DFT results

formula	space group	case	method	formation energy [eV/atom]	lab value
chromium(II) oxide (CrO)	P2/c, monoclinic	-	r2SCAN+U	-1.85	-
Ag3Cl2Cs4InTe4	C222, orthorhombic	-	r2SCAN	-1.09	-
calcium carbonate (CaCO3)	P6322, hexagonal	-	r2SCAN	-2.42	CaCO3 (R-3c): formation enthalpy -1206.9 kJ/mol, or -2.5017 eV/atom (298 K)
CHf5Zr4	P63/mmc, hexagonal	spin-paired calculation	r2SCAN	-0.17	-
F10Fe2Zr	P-6m2, hexagonal	-	r2SCAN	-3.12	-
In2Ni4Tm	I4/mmm, tetragonal	-	r2SCAN	-0.20	-
Mg2OsH6	Fm-3m	-	PBE	-0.33	-
CrMn3S4	Pm, monoclinic	-	r2SCAN+rVV10	-0.97	-
Co3HLa	R3m, rhombohedral	-	r2SCAN	-0.13	-
HgK2SnTe4	I-42m, tetragonal	-	HSE06	-0.67	-
Co5O12P3	P1, triclinic	-	r2SCAN	-1.72	-
AlLiSb2Sr	P2/m, monoclinic	-	PBE	-0.66	-